First-principles data

Formula  Symmetry  System  Method  Remark  Result
tetragonal AgCuZnGeTe<sub>4</sub>  #82  Pb-on-Ag substitution (Pb<sub>Ag</sub>), on 1 of 4 sublattice sites  PET-MAD-S 1.6 (machine-learned potential)  -  substitutional energy 0.64 eV
trigonal Ru<sub>2</sub>Co  #164  Pd-on-Ru substitution (Pd<sub>Ru</sub>), on 1 of 18 sublattice sites  GGA-PBEsol  doubtful  substitutional energy 0.06 eV
Ag2Cu7  P-31m  (11-20) surface, 4.6 Å film  r2SCAN+D3(BJ)-ATM  -  DOS within ~0.2 eV of E<sub>F</sub> 0.382 states/eV per atom
orthorhombic NbRh<sub>5</sub>  #65  (100) surface, thickness t = 5.7 Å  HISS  -  work function Φ 4.72 eV
tetragonal K<sub>3</sub>H<sub>2</sub>F  #139  -  r²SCAN  -  calculated largest energy gap near the Fermi level 4.415 eV; calculated occupied-unoccupied gap 4.415 eV
tetragonal Lu<sub>2</sub>Ni<sub>2</sub>In  #127  Ga-on-In substitution (Ga<sub>In</sub>), on 1 of 6 sublattice sites  GGA-PBEsol  -  DOS within ~0.4 eV of E<sub>F</sub> 0.680 states/eV per atom
Ba<sub>3</sub>Ag<sub>2</sub>Sn<sub>2</sub>  -  (001)-oriented slab, thickness ≈ 8 Å, indices referred to the ordered cell, Si substituted for the outermost Sn  GGA-PBEsol  -  DOS within ~0.2 eV of E<sub>F</sub> 0.687 states/eV per atom
tetragonal Ag<sub>2</sub>CuAlSe<sub>4</sub>  #82  Co-on-Cu substitution (Co<sub>Cu</sub>), on 1 of 4 sublattice sites  HISS  -  maximum site-projected spin moment 2.363 Bohr magnetons
orthorhombic Ba<sub>5</sub>SrTiO<sub>8</sub>  #71  -  r²SCAN  doubtful  hole eff. mass (directional harmonic avg.) 1.087 m_0
orthorhombic LaZn<sub>5</sub>Ga<sub>2</sub>  #71  (010) surface, thickness t = 14.1 Å  r²SCAN  -  DOS within ~0.2 eV of E<sub>F</sub> 0.280 states/eV per atom
tetragonal Hf<sub>3</sub>Sb  #82  (100) surface, thickness t = 11.1 Å  TM  -  work function Φ 3.64 eV
TaMo3CN  Imm2  (100) surface, 4.3 Å film  GGA-PBEsol  -  surface energy γ 2.29 J m-2
tetragonal Sr<sub>2</sub>Pt<sub>3</sub>AuAs<sub>4</sub>  #115  neutral Sr on the Au site (Sr<sub>Au</sub>), 40 atoms/cell  r2SCAN+SOC  -  DOS within ~0.4 eV of E<sub>F</sub> 0.344 states/eV per atom
Zr2CrIr2CuAl2  P-4m2  neutral Ir vacancy (site 2 of 2), 32-atom cell  r2SCAN+rVV10  -  DOS within ~0.4 eV of E<sub>F</sub> 0.378 states/eV per atom; spin polarization around the Fermi energy 19.44 %; net magnetic moment of the simulation cell (spin only) 11.32 Bohr magnetons; maximum site-projected spin moment 3.413 Bohr magnetons
monoclinic La<sub>2</sub>Zr<sub>2</sub>GeO<sub>9</sub>  #12  -  HSE  -  lattice parameter a 17.59 Å; b 6.144 Å; cell length c 7.845 Å; angle between the a and c axes of the conventional cell 111.0 degrees
tetragonal ZnIn<sub>2</sub>GeN<sub>4</sub>  #121  -  r²SCAN  -  volume per atom 13.4 Å³/atom